Within HSE06+D3(BJ), an O vacancy decorated with 2 F atoms in the interfacial region of amorphous HfO2 on monolayer MoS2 (1.1 Å deep in a-HfO2, measured from interface 1) (remark: one site in one model; the defect moves or rebonds away from this site; a lower structure may be missing; not checked against measurements) is found to have a binding energy (positive if bound) relative to 2 free F atoms (Fermi level at the VBM of monolayer MoS2) of 5.59 eV, a binding energy (positive if bound) relative to 2 free F atoms (Fermi level at mid-gap of monolayer MoS2) of 7.71 eV and a binding energy (positive if bound) relative to 2 free F atoms (Fermi level at the CBM of monolayer MoS2) of 9.83 eV.
a (V_As + 2F) defect near the Al2O3/In0.5Ga0.5As(001) interface with cation termination of the In0.5Ga0.5As (In0.5Ga0.5As side, 2.0 Å from interface 1, i.e. the upper (001) face of In0.5Ga0.5As with cation termination meeting Al2O3) was studied in r²SCAN (remark: one site in one model; includes a wider rearrangement of the stack; not checked against measurements), where its energy released on binding 2 free F atoms at constant charge +1 equals 9.63 eV, its energy released on binding 2 free F atoms at constant charge 0 equals 9.17 eV, its energy released on binding 2 free F atoms at constant charge -1 equals 9.36 eV, its energy released on binding 2 free F atoms, EF = E_VBM of In0.5Ga0.5As equals 9.63 eV, its Eb(2 F), free-atom reference, positive if bound, EF = E_VBM + Eg/2 of In0.5Ga0.5As equals 9.63 eV and its binding energy of 2 F atoms with respect to free atoms, positive for bound, Fermi level at the In0.5Ga0.5As conduction-band edge equals 9.63 eV.